Calculated properties

Crystal  Symmetry  System  Functional  Effective mass of electrons [mₑ]
HfZrGe2O8  I-4  -4.5% biaxial strain in the (001) plane, other dimensions held  DFT-PBE  1.03